First-principles data

hexagonal Sm3IrIn5 (P-62m, No. 189), neutral vacancy on the Sm sublattice (VSm) by DFT-r2SCAN (remark: 4f moments left out) -> net magnetic moment of the vacancy supercell relative to the pristine supercell 0.00 Bohr magnetons
triclinic Ni3Nb7O20 (P-1, No. 2), neutral vacancy on the O sublattice (VO) by DFT-r2SCAN -> net magnetic moment of the vacancy supercell relative to the pristine supercell -2.09 Bohr magnetons
orthorhombic CsCu2VTe4 (Pma2, No. 28), neutral vacancy on the Cu sublattice (v(Cu)) by DFT-r2SCAN -> net magnetic moment of the vacancy supercell relative to the pristine supercell 0.00 Bohr magnetons
Li18Cd11Sn9AsHS39 (P1), neutral Cd vacancy by DFT-r2SCAN -> net magnetic moment of the vacancy supercell relative to the pristine supercell 0.00 Bohr magnetons
tetragonal Ba4AsTe2Br (I4/mmm, No. 139), neutral vacancy on the As sublattice (VAs) by r2SCAN+rVV10 -> net magnetic moment of the vacancy supercell relative to the pristine supercell 0.91 Bohr magnetons
monoclinic Cs2ThCl4F2 (C2/m, No. 12), neutral vacancy on the Th sublattice (VTh) by r2SCAN+rVV10 -> net magnetic moment of the vacancy supercell relative to the pristine supercell 0.00 Bohr magnetons
cubic double perovskite strontium aluminum tantalate, neutral vacancy on the O sublattice (VO) by DFT-r2SCAN -> net magnetic moment of the vacancy supercell relative to the pristine supercell 0.00 Bohr magnetons
monoclinic LiSr3AlAs2Se2 (P2/m, No. 10), neutral vacancy on the Se sublattice (VSe) by r2SCAN+rVV10 -> net magnetic moment of the vacancy supercell relative to the pristine supercell 0.00 Bohr magnetons